Calculated properties

When the scandium aluminum nitride Sc₃AlN in Pm3̄m, no. 221 is calculated with rVV10, the mean density of states in a window of roughly ±0.4 eV centred on EF is 0.433 states/eV per atom.

We ran DFT-PBE on the (0 0 1) facet of Sn (tin) in Cmce, no. 64 (d_slab = 12.9 Å) and found that its calculated band gap is 0.00 eV. Measurements on bulk Sn (α, Fd-3m) find a band gap of 0.0 eV (0 K).

When Rb2NaAgTi2O6 in C2 is calculated with HSE03, the calculated band gap is 3.78 eV.

When a neutral Sn-on-Ge antisite in SnGeSeTe in R3m (28-atom cell, from the pure elements) is calculated with RPBE (remark: doubtful: it includes the strain energy of another functional's geometry), the formation enthalpy is 0.02 eV.

When LaY3Zr4O14 in R-3m is calculated with HSE06@PBE, the calculated band gap is 4.89 eV.

When a sheet of niobium tungsten molybdenum sulfide NbWMoS₆ in Cm, no. 8 (2-layer) is calculated with r²SCAN+rVV10, the mean density of states in a window of roughly ±0.2 eV centred on EF is 0.322 states/eV per atom.

When a Sb substitutional on Si (site 2 of 2) in SnHfSi₂O₈ in I4̄m2, no. 119 (substitution level 1/6) is calculated with DFT-PBEsol, the lattice parameter along the a axis is 6.553 angstrom, the c-axis length is 6.155 angstrom, the average of the 4 shortest interatomic distances from the doping site is 1.964 angstrom and the relative change in volume per atom is 2.710 %.

When a sheet of 3R-MoSSe (2-layer) is calculated with HSEsol, the calculated minimum direct band gap is 1.700 eV.

We ran DFT-PBE on ilmenite-type magnesium metastannate and found that its mass per unit volume is 5.422 g/cc, its average nearest-neighbor distance is 2.064 angstrom, its lattice parameter along the a axis is 5.328 angstrom, its c-axis length is 14.28 angstrom and its avg. distance from Mg to its 3 NNs is 2.079 angstrom. Experimentally, it has a = 5.25, c = 14.09 Å (ilmenite, X-ray diffraction).

We ran DFT-PBEsol on neutral Si on the Co site (6-fold site) in zirconium cobalt silicide Zr₄Co₇Si₆ in Im3̄m, no. 229 (calculated in a cell of 34 atoms) and found that its mean density of states in a window of roughly ±0.4 eV centred on EF is 0.640 states/eV per atom.

We ran WC on a Pd substitutional on Ni in titanium nickel silicide TiNiSi₂ in P4/mmm, no. 123 (dopant: Pd, 25%) and found that its mean density of states in a window of roughly ±0.4 eV centred on EF is 0.501 states/eV per atom.

We ran DFT-PBE on Mg₅SSe₃Te in Imm2, no. 44 and found that its lattice parameter along the a axis is 4.279 angstrom, its b is 4.281 angstrom, its c-axis length is 29.99 angstrom, its mass per unit volume is 3.131 g/cc, its average nearest-neighbor distance is 2.590 angstrom and its shortest interatomic distance d_min is 2.506 angstrom.

We ran DFT-PBE on the platinum nickel germanide PtNiGe₂ in Pmn2₁, no. 31 and found that its mean density of states in a window of roughly ±0.2 eV centred on EF is 0.318 states/eV per atom.

We ran vdW-DF2 on ordered Hf₀.₅Ti₀.₅Ge in Amm2, no. 38 and found that its mean density of states in a window of roughly ±0.2 eV centred on EF is 0.404 states/eV per atom and its ⟨vF⟩ is 3.805 10⁵ m/s.

When ordered Ge₀.₇₅Sn₀.₂₅ in P3m1, no. 156 is calculated with hybrid DFT (HSE06) (remark: doubtful: the step to a band edge, which was taken from another method's bands, may not hold here), the calculated band gap is 0.00 eV.

When the (001) surface of MgAl in Fd-3m (6.4 Å film) is calculated with PET-MAD-S 1.6 (machine-learned potential), the γ_surf is 0.87 J m-2.

When a Cr substitutional on W in WNbSe₂Te₂ in P6̄m2, no. 187 (substitution level 1/4) is calculated with rev-vdW-DF2, the total spin magnetic moment of the cell is 0.238 Bohr magnetons and the largest on-site spin moment is 0.375 Bohr magnetons.

We ran DFT (r2SCAN) on the (0 0 1) facet of pyrite-type palladium diselenide (d_slab = 6.3 Å) and found that its ionization energy is 5.31 eV.

We ran DFT-PBEsol on the (1 0 0) facet of tetragonal tungsten(VI) oxide in P4/ncc, no. 130 (d_slab = 13.2 Å) and found that its ionization energy is 8.62 eV.

We ran PET-OMat-S (machine-learned potential) on Sb substituting for Sn in TiSnS2Te2 in P3m1 (1 in 4) (remark: doubtful: it includes the strain energy of another functional's geometry) and found that its ΔE_sub is 0.40 eV.

We ran DFT-PBEsol on a Hf substitutional on Ca in C15 Ni₂Ca in Fd3̄m, no. 227 (substitution level 1/8) and found that its lattice parameter along the a axis is 7.038 angstrom, its average of the 16 shortest interatomic distances from the doping site is 2.888 angstrom and its relative change in volume per atom is -1.360 %.

We ran MACE-MPA-0 (machine-learned potential) on the Ni-Cu compound NiCu₄ in R3̄m, no. 166 and found that its lowest zone-centre optic mode frequency (negative when imaginary) is 67.26 cm⁻¹.

We ran DFT-PBEsol on the (112̄0) facet of Al₄GaP₄As in R3m, no. 160 (d_slab = 7.8 Å) (remark: doubtful: the cell isn't fully relaxed) and found that its ionization energy is 5.62 eV.

When the (1 1 0) facet of B2 RuAl (d_slab = 10.6 Å) is calculated with DFT-PBE, the γ_surf is 2.27 J m-2.

We ran DFT-PBEsol on a (111) film of CaCl₂ (calcium chloride) (ca. 8 Å thick) and found that its lattice parameter along the a axis is 4.684 angstrom, its average nearest-neighbor distance is 2.854 angstrom and its separation of the outermost nuclei along the surface normal is 5.911 angstrom.

We ran DFT-PBE on the (110) surface of Rb2Se3 in Cmc21 (18.7 Å film) and found that its electron affinity χ is 3.07 eV.

When the (1 0 0) facet of Ru-Pt compound Ru₃Pt in Imm2, no. 44 (d_slab = 4.1 Å) is calculated with DFT (r2SCAN), the mean density of states in a window of roughly ±0.2 eV centred on EF is 1.394 states/eV per atom.

When a Bi substitutional on Te (next to 3 Mo) in titanium molybdenum telluride TiMoTe₄ in P6̄m2, no. 187 (substitution level 1/16) is calculated with DFT (LDA), the mean density of states in a window of roughly ±0.4 eV centred on EF is 0.607 states/eV per atom.

When the scandium indium nitride Sc₅InN₆ in C2/m, no. 12 is calculated with DFT (LDA) (remark: doubtful: it includes the strain energy of another functional's geometry), the formation energy per atom is -1.88 eV atom⁻¹.

When a sheet of SnGeTe₃Se is calculated with DFT-PBEsol (remark: doubtful), the work function is 5.12 eV.

When ordered Na₀.₅Li₀.₅Ag₃ in C2/m, no. 12 is calculated with DFT-PBEsol, the mean density of states in a window of roughly ±0.4 eV centred on EF is 0.276 states/eV per atom.

We ran DFT-PBEsol on a neutral Si vacancy (site 2 of 3) in ordered Ge₁.₅Si₁.₅N₄ in Pm, no. 6 (calculated in a cell of 28 atoms) and found that its mean outward relaxation of the nearest neighbours around the defect is 0.059 angstrom and its maximum host-atom displacement is 0.183 angstrom.